At the r²SCAN+rVV10 level, Ti(NMe2)4 adsorbed on Ru(0001), with a full layer of H in fcc hollows (adsorbed without dissociation, 0.99/nm²) (remark: at best metastable, as a reacted form is lower in r2SCAN+rVV10) shows a shortest nonbonded H···Ru distance between adsorbate H and surface Ru of 2.90 Å and a largest Δr(Ti–N) upon adsorption of 0.029 Å.